Computed values

When an O atom (bonded to 2 In and 1 Ga; 3.35 Å from the defect) at interstitial H (charge -1; as a hydroxyl; nearest metals Ga at 2.4 Å, Ga at 2.5 Å, In at 2.7 Å, Ga at 2.8 Å and In at 3.0 Å) in a-In-Ga-O (cation ratio In:Ga = 3:1) is calculated with r²SCAN (remark: not checked against measurements; a learned potential made the glass; it may ionize in a larger cell; metals trap two of the electrons, and in HSE06 such forms are almost never as stable as charge +1; includes a lasting rearrangement of the glass; without the cell's charged background, about 0.2 eV higher per unit of positive charge; with the core hole its sign may differ), the initial-state O 1s binding-energy shift (relative to its element's mean in the defect-free film) is -0.12 eV and the initial-state O 1s binding-energy shift (relative to the same atom without the defect) is -0.53 eV.

We ran r²SCAN on an O atom (bonded to 1 Ga and 2 Zn; 3.19 Å from the defect) at an O vacancy holding one H (charge +1; as H on metal; the missing O was bonded to 1 In, 1 Ga and 2 Zn; nearest metals Ga at 1.8 Å, Zn at 1.9 Å, In at 2.4 Å, Zn at 2.6 Å and Ga at 3.6 Å) in amorphous In-Ga-Zn oxide (In:Ga:Zn = 1:3:2) (remark: not checked against measurements; a learned potential made the glass; without the cell's charged background, about 0.2 eV higher per unit of positive charge; with the core hole its sign may differ) and found that its initial-state O 1s binding-energy shift (relative to its element's mean in the defect-free film) is 0.16 eV and its initial-state O 1s binding-energy shift (relative to the same atom without the defect) is 0.30 eV.

We ran r²SCAN on an O atom (bonded to 1 In and 2 Ga; 2.77 Å from the defect) at an O vacancy holding two H (charge 0; as two H on metals; the missing O was bonded to 1 In, 1 Ga and 1 Zn; nearest metals Ga at 1.8 Å, Zn at 2.2 Å, In at 2.3 Å, Zn at 2.8 Å and Ga at 3.6 Å) in amorphous InGaZnO4 (remark: not checked against measurements; a learned potential made the glass; includes a lasting rearrangement of the glass; with the core hole its sign may differ) and found that its initial-state O 1s binding-energy shift (relative to its element's mean in the defect-free film) is -0.18 eV and its initial-state O 1s binding-energy shift (relative to the same atom without the defect) is -0.21 eV.

We ran r²SCAN on an O atom (bonded to 1 In, 1 Ga and 1 Zn; 3.30 Å from the defect) at an O vacancy (charge +2; the missing O was bonded to 1 In, 1 Ga and 2 Zn; nearest metals Zn at 1.9 Å, In at 2.4 Å, Zn at 2.8 Å, Ga at 2.8 Å and Ga at 3.6 Å) in amorphous In-Ga-Zn-O (In:Ga:Zn = 2:1:1) (remark: not checked against measurements; a learned potential made the glass; includes a lasting rearrangement of the glass; without the cell's charged background, about 0.2 eV higher per unit of positive charge; with the core hole its sign may differ) and found that its initial-state O 1s binding-energy shift (relative to its element's mean in the defect-free film) is 0.22 eV and its initial-state O 1s binding-energy shift (relative to the same atom without the defect) is 0.02 eV.

When an O atom (bonded to 3 In and 1 Zn; 3.62 Å from the defect) at an O vacancy holding two H (charge +2; as one H on metal and a hydroxyl; the missing O was bonded to 2 In and 2 Zn; nearest metals In at 2.0 Å, Zn at 2.2 Å, In at 2.4 Å, Zn at 2.7 Å and Zn at 3.1 Å) in amorphous In-Ga-Zn oxide (In:Ga:Zn = 3:1:1) is calculated with r²SCAN (remark: not checked against measurements; a learned potential made the glass; without the cell's charged background, about 0.2 eV higher per unit of positive charge; with the core hole its sign may differ), the initial-state O 1s binding-energy shift (relative to its element's mean in the defect-free film) is -0.19 eV and the initial-state O 1s binding-energy shift (relative to the same atom without the defect) is 0.14 eV.

We ran r²SCAN on an O atom (bonded to 1 In, 1 Ga and 1 Zn; to 2 In, 1 Ga and 1 Zn without the defect; 3.43 Å from the defect) at interstitial H (charge -1; as a hydroxyl; nearest metals Zn at 2.3 Å, In at 2.4 Å, In at 2.7 Å, In at 2.8 Å and In at 3.0 Å) in amorphous In-Ga-Zn-O (In:Ga:Zn = 3:1:2) (remark: not checked against measurements; a learned potential made the glass; metals trap two of the electrons, and in HSE06 such forms are almost never as stable as charge +1; includes a lasting rearrangement of the glass; without the cell's charged background, about 0.2 eV higher per unit of positive charge; with the core hole its sign may differ) and found that its initial-state O 1s binding-energy shift (relative to its element's mean in the defect-free film) is 0.35 eV and its initial-state O 1s binding-energy shift (relative to the same atom without the defect) is 0.25 eV.

When an O atom (bonded to 3 Ga; 2.77 Å from the defect) at interstitial H (charge -1; as H on metal; nearest metals Ga at 1.5 Å, Ga at 2.1 Å, In at 2.8 Å, Ga at 2.8 Å and In at 2.9 Å) in a-In-Ga-O (cation ratio In:Ga = 1:2) is calculated with r²SCAN (remark: not checked against measurements; a learned potential made the glass; usually not the lowest form at this charge; without the cell's charged background, about 0.2 eV higher per unit of positive charge; with the core hole its sign may differ), the initial-state O 1s binding-energy shift (relative to its element's mean in the defect-free film) is -0.11 eV and the initial-state O 1s binding-energy shift (relative to the same atom without the defect) is -0.15 eV.

When an O atom (bonded to 3 Ga; 2.54 Å from the defect) at an O vacancy holding one H (charge +1; as H on metal; the missing O was bonded to 3 Ga; nearest metals Ga at 1.8 Å, Ga at 1.8 Å, Ga at 2.2 Å, Ga at 3.5 Å and Ga at 3.9 Å) in a-In-Ga-O (cation ratio In:Ga = 1:5) is calculated with r²SCAN (remark: not checked against measurements; a learned potential made the glass; without the cell's charged background, about 0.2 eV higher per unit of positive charge; with the core hole its sign may differ), the initial-state O 1s binding-energy shift (relative to its element's mean in the defect-free film) is 1.24 eV and the initial-state O 1s binding-energy shift (relative to the same atom without the defect) is 0.47 eV.

When an O atom (bonded to 3 In and 1 Zn; 2.71 Å from the defect) at interstitial H (charge -1; as H on metal; nearest metals Zn at 1.6 Å, Zn at 1.7 Å, Zn at 2.9 Å, In at 2.9 Å and Ga at 3.0 Å) in amorphous In-Ga-Zn-O (In:Ga:Zn = 5:1:3) is calculated with r²SCAN (remark: not checked against measurements; a learned potential made the glass; usually not the lowest form at this charge; without the cell's charged background, about 0.2 eV higher per unit of positive charge; with the core hole its sign may differ), the initial-state O 1s binding-energy shift (relative to its element's mean in the defect-free film) is 0.18 eV and the initial-state O 1s binding-energy shift (relative to the same atom without the defect) is 0.07 eV.

We ran r²SCAN on an O atom (bonded to 2 In and 1 Ga; 2.00 Å from the defect) at an O vacancy holding two H (charge +2; as one H on metal and a hydroxyl; the missing O was bonded to 2 In, 1 Ga and 1 Zn; nearest metals Ga at 1.8 Å, In at 2.2 Å, Zn at 2.5 Å, In at 2.5 Å and In at 3.6 Å) in amorphous In-Ga-Zn oxide (In:Ga:Zn = 2:3:1) (remark: not checked against measurements; a learned potential made the glass; without the cell's charged background, about 0.2 eV higher per unit of positive charge; with the core hole its sign may differ) and found that its initial-state O 1s binding-energy shift (relative to its element's mean in the defect-free film) is 0.32 eV and its initial-state O 1s binding-energy shift (relative to the same atom without the defect) is 0.22 eV.

We ran r²SCAN on an O atom (bonded to 4 In; 3.37 Å from the defect) at an O vacancy (charge 0; the missing O was bonded to 4 In; nearest metals In at 1.6 Å, In at 1.8 Å, In at 2.4 Å, In at 2.5 Å and In at 3.7 Å) in In2O3 with an amorphous structure (remark: not checked against measurements; a learned potential made the glass; with the core hole its sign may differ) and found that its initial-state O 1s binding-energy shift (relative to its element's mean in the defect-free film) is -0.09 eV and its initial-state O 1s binding-energy shift (relative to the same atom without the defect) is -0.11 eV.

When an O atom (bonded to 2 In and 2 Zn; 2.73 Å from the defect) at interstitial H (charge -1; as H on metal; nearest metals Zn at 1.6 Å, Zn at 2.0 Å, Zn at 2.5 Å, Zn at 2.7 Å and Zn at 3.1 Å) in amorphous In-Ga-Zn-O (In:Ga:Zn = 1:1:4) is calculated with r²SCAN (remark: not checked against measurements; a learned potential made the glass; usually not the lowest form at this charge; without the cell's charged background, about 0.2 eV higher per unit of positive charge; with the core hole its sign may differ), the initial-state O 1s binding-energy shift (relative to its element's mean in the defect-free film) is 0.40 eV and the initial-state O 1s binding-energy shift (relative to the same atom without the defect) is -0.38 eV.

When an O atom (neighbours In at 2.11 Å (which has 6 O), In at 2.11 Å (6 O), In at 2.14 Å (5 O); 3.44 Å from the defect) at interstitial H (charge -1; as H on metal; nearest metals In at 1.9 Å, In at 2.0 Å, Zn at 3.1 Å, Zn at 3.2 Å and In at 3.3 Å) in amorphous In-Ga-Zn-O (In:Ga:Zn = 2:1:2) is calculated with r²SCAN (remark: not checked against measurements; a learned potential made the glass; the structure isn't a minimum in HSE06; usually not the lowest form at this charge; without the cell's charged background, about 0.2 eV higher per unit of positive charge; with the core hole its sign may differ), the initial-state O 1s binding-energy shift (relative to its element's mean in the defect-free film) is -0.44 eV and the initial-state O 1s binding-energy shift (relative to the same atom without the defect) is -0.29 eV.

We ran r²SCAN on an O atom (bonded to 4 Zn; to 2 In and 3 Zn without the defect; 3.82 Å from the defect) at an O vacancy holding one H (charge +1; as H on metal; the missing O was bonded to 4 In; nearest metals In at 1.9 Å, In at 2.2 Å, In at 2.5 Å, Zn at 2.9 Å and In at 2.9 Å) in a-In-Zn-O (cation ratio In:Zn = 1:2) (remark: not checked against measurements; a learned potential made the glass; without the cell's charged background, about 0.2 eV higher per unit of positive charge; with the core hole its sign may differ) and found that its initial-state O 1s binding-energy shift (relative to its element's mean in the defect-free film) is 0.21 eV and its initial-state O 1s binding-energy shift (relative to the same atom without the defect) is -0.43 eV.

When an O atom (bonded to 3 In and 1 Zn; 3.80 Å from the defect) at interstitial H (charge +1; as a hydroxyl; nearest metals In at 2.5 Å, In at 2.7 Å, In at 2.8 Å, In at 2.8 Å and In at 2.9 Å) in a-In-Zn-O (cation ratio In:Zn = 5:1) is calculated with r²SCAN (remark: not checked against measurements; a learned potential made the glass; without the cell's charged background, about 0.2 eV higher per unit of positive charge; with the core hole its sign may differ), the initial-state O 1s binding-energy shift (relative to its element's mean in the defect-free film) is 0.24 eV and the initial-state O 1s binding-energy shift (relative to the same atom without the defect) is 0.04 eV.

When an O atom (bonded to 3 Ga; 3.39 Å from the defect) at interstitial H (charge -1; as H on metal; nearest metals In at 1.8 Å, In at 2.6 Å, In at 3.2 Å, In at 3.4 Å and Ga at 3.4 Å) in amorphous In-Ga-Zn-O (In:Ga:Zn = 1:2:1) is calculated with r²SCAN (remark: not checked against measurements; a learned potential made the glass; usually not the lowest form at this charge; without the cell's charged background, about 0.2 eV higher per unit of positive charge; with the core hole its sign may differ), the initial-state O 1s binding-energy shift (relative to its element's mean in the defect-free film) is 0.09 eV and the initial-state O 1s binding-energy shift (relative to the same atom without the defect) is 0.31 eV.